Simulation summary

When triclinic C₁₁H₁₃N₅ in P1̄ is calculated with r2SCAN+rVV10, the formation energy is 0.07 eV/atom.